Computed values

At the r2SCAN+rVV10 with HSE06 band edges level, the SrO(100)/Bi₄Ge₃O₁₂(100) interface shows a barrier height for holes going from SrO to Bi₄Ge₃O₁₂ of 1.06 eV and a barrier height for electrons going from Bi₄Ge₃O₁₂ to SrO of 1.26 eV. According to r2SCAN+rVV10, Rh(111) on La2O3(0001) (A-type sesquioxide structure) (remark: this method failed a lab check: a work of adhesion's change between two substrates) has a reversible work per unit area to separate the interface into two free surfaces of 1.36 J/m^2, a Wad (capped at 2γ_metal) of 1.36 J/m^2 and a contact angle θ of 119 °. According to r2SCAN+rVV10 with HSE06 band edges, the CaF₂(110)/CaPtO₃(110) interface has a barrier height for holes going from CaF₂ to CaPtO₃ of -3.43 eV and a barrier height for electrons going from CaPtO₃ to CaF₂ of 2.96 eV. At the HSE06 with spin–orbit coupling level, the junction between AlₓGa₁₋ₓN (x = 0.1875) and InₓGa₁₋ₓN (x = 0.0625), (0001) orientation, at the in-plane lattice constant of Al₀.₁₈₇₅Ga₀.₈₁₂₅N shows a barrier height for electrons going from Al₀.₁₈₇₅Ga₀.₈₁₂₅N to In₀.₀₆₂₅Ga₀.₉₃₇₅N of -0.392 eV, a calculated energy gap of Al₀.₁₈₇₅Ga₀.₈₁₂₅N of 3.60 eV and a calculated energy gap of In₀.₀₆₂₅Ga₀.₉₃₇₅N of 2.98 eV.